First-principles data

Formula, Space group, Functional, Optical absorption per unit volume of a small spherical particle in water between 400 and 700 nm [μm²/μm³], Optical absorption per unit volume of a small spherical particle in water between 700 and 1350 nm [μm²/μm³]
tetragonal Mn2TaTi, "P4/mmm, No. 123", r²SCAN, 7.1, 5.5
rhombohedral InZn2RhSc4, "R-3m, No. 166", r²SCAN, 17, 7.7
trigonal BiHgAs, "P3m1, No. 156", r²SCAN+rVV10, 8.6, 3.1
La2ZnSn, P4/mmm, r²SCAN, 18, 4.9
orthorhombic AlNiMgLa, "Cmc21, No. 36", r²SCAN, 14, 4.9
tetragonal ordered MgIn0.5Al0.5, "P4/mmm, No. 123", r²SCAN, 4.7, 2.8
tetragonal PtNi3Y2P4, "P-4m2, No. 115", r²SCAN, 16, 6.2
hexagonal HfLaGe3, "P63/mmc, No. 194", r²SCAN, 12, 4.3
MnNiIrGa, I-4m2, r²SCAN, 12, 3.1
Nb2V4W3, P-3m1, r²SCAN, 11, 4.8
tetragonal SnGa2In, "P4/mmm, No. 123", r²SCAN, 3.3, 0.95
FeYb2S4 thiospinel, -, r²SCAN, 9.1, 4.9
tetragonal AuPtPdSc, "I-4m2, No. 119", r²SCAN, 12, 3.3
orthorhombic Fe3Mn, "Imm2, No. 44", r²SCAN, 16, 6.7
hexagonal AlPd2La, "P63/mmc, No. 194", r²SCAN, 24, 6.5
orthorhombic PtPdCa, "Imma, No. 74", r²SCAN, 21, 4.5
monoclinic Zn4Pt2La3, "C2/m, No. 12", r²SCAN, 28, 3.9
orthorhombic Al2InMg8, "Imm2, No. 44", r²SCAN, 6.2, 2.2
tetragonal Bi8Ni3Y4, "P-4m2, No. 115", r²SCAN+rVV10, 19, 5.7
monoclinic Ga4Pt2Y3, "C2/m, No. 12", r²SCAN, 19, 4.4
orthorhombic ZnHf3N, "Cmcm, No. 63", r²SCAN, 17, 6.7
orthorhombic AlAg2Y2, "Immm, No. 71", r²SCAN, 32, 4.4
tetragonal AgZr2Mg, "P4mm, No. 99", r²SCAN, 15, 4.1
Mg2InBi, P4/mmm, r²SCAN+rVV10, 12, 3.1